| Compound | System | Functional | Remark | Nearest Sc-to-vacancy distance (relaxed) [Å] | Nearest Rh-to-vacancy distance (relaxed) [Å] | Nearest N-to-vacancy distance (relaxed) [Å] | Nearest Al-to-vacancy distance (relaxed) [Å] | Relaxed nearest-neighbour distance from the displaced N to Rh [Å] | Relaxed nearest-neighbour distance from the displaced N to Al [Å] |
|---|---|---|---|---|---|---|---|---|---|
| wurtzite-phase Al<sub>0.67</sub>Sc<sub>0.33</sub>N (0001) layer between two grounded Rh-terminated RhAl (001) contacts | 8 cation planes thick, ordered alloy with zigzag chains of the rarer cation, CsCl-type RhAl strained to fit the film, abrupt single-domain model, polarized from bottom to top, with one N moved from the film's outermost layer into the electrode at the bottom interface, one per 83 Å², neutral cell | r²SCAN+rVV10 | not checked against measurements; the electrode is strained by up to 5.3% | 1.99 | 1.86 | 2.79 | 1.80 | 2.01 | 1.91 |